Computed values

crystal & space group & case & theory & remark & result \\
\hline
tetragonal MnFe$_5$In$_4$ & #123 & - & DFT-PBEsol & - & energy of formation 0.3 eV per atom \\
Ni2AgSn & Ama2 & at 8 GPa & DFT-r2SCAN & - & volume 14 Å³ per atom \\
trigonal Be$_3$Zn$_3$Se$_4$Te$_2$ & #156 & - & SevenNet-0 (machine-learned potential) & without LO-TO splitting & top optical phonon 510 cm⁻¹ \\
rhombohedral Rb$_2$PbSe$_2$O$_8$ & #166 & - & DFT-PBEsol & - & mean electron mass 0.62 electron masses \\